First-principles data

Compound  Space group  Method  Mean atoms-in-molecules (AIM) basin volume for Cr [Å³]  Mean atoms-in-molecules (AIM) basin volume for Ru [Å³]  Mean atoms-in-molecules (AIM) basin volume for Ir [Å³]
CrRuIr2  Pmm2  r2SCAN  9.2  13.1  16.1